Computed values

Within r2SCAN+rVV10, a C atom (in C12H31MoN4; bonded to 3 H and N; C-N 1.46 Å; one of 3 alike) of reacted Mo(NtBu)2(NMe2)2 (turned into C12H31MoN4 (with H from the slab, on O)) on amorphous Al2O3 with 7.2 OH per nm² (coverage 0.45 per nm²) (remark: one small patch, and a learned potential made the glass; the surface is metastable, as it has a lower form; other products may be lower) is found to have a shortest C–H bond length of 1.09 Å, a maximum C–H bond length of 1.10 Å and a height above the topmost non-hydrogen atom of the adsorbate-free surface of 0.6 Å.
Within r2SCAN+rVV10, a C atom (in a molecule with no bond to the surface; bonded to 2 H, N and C) of intact adsorbed HNEtMe on α-cristobalite SiO2(101) with 4.9 single silanols per nm² (coverage 0.61 per nm²) (remark: at best metastable, as a reacted form is lower) is found to have a shortest C–H bond length of 1.09 Å, a maximum C–H bond length of 1.10 Å, an internuclear distance of the carbon-nitrogen bond of 1.47 Å, a bond length d(C-C) of 1.51 Å and a height above the topmost non-hydrogen atom of the adsorbate-free surface of 2.2 Å.